1. NiAl7 [Fm-3m]: r2SCAN-L density of states within about 0.4 eV of the Fermi level 0.419 states/eV per atom
2. Cd2 Fe1 Mn7 Ta2 [Pm]: DFT-PBEsol density of states within about 0.4 eV of the Fermi level 1.121 states/eV per atom, spin polarisation near the Fermi level 29.67 %, largest spin moment on one atom 1.506 μB, energy of mixing from TaFe4Cd and TaMn4Cd in the F-43m structure 2.442 meV/atom
3. B2 PdAl [Pm-3m], Na substitutional on Pd (Na(Pd)), 1/16 substitution: DFT-HSE06 density of states within about 0.4 eV of the Fermi level 0.274 states/eV per atom
4. beta1-Cu3Al [Fm-3m], Zn substitutional on Cu (Zn(Cu)) (next to 8 Cu), 1/24 substitution: DFT-PBEsol (remark: doubtful: the k-mesh, or the interpolation on it, may be too coarse) density of states within about 0.4 eV of the Fermi level 0.273 states/eV per atom
5. Se7 Sn5 [C2/m], Bi substitutional on Sn (Bi(Sn)) (site 3 of 3), doped with 20% bismuth: DFT-HSE06 density of states within about 0.4 eV of the Fermi level 0.252 states/eV per atom
6. In3 Zn3 Zr2 [Pmmm], Hf substitutional on Zr (Hf(Zr)), 1/8 substitution: DFT-PBEsol density of states within about 0.4 eV of the Fermi level 0.284 states/eV per atom
7. Ni2 Sn1 Y5 [Fmmm]: HISS density of states within about 0.4 eV of the Fermi level 0.771 states/eV per atom
8. Sb6 Sc1 Y5 [C2/m], Te substitutional on Sb (Te(Sb)) (site 2 of 2), 1/18 substitution: r2SCAN+SOC density of states within about 0.4 eV of the Fermi level 0.163 states/eV per atom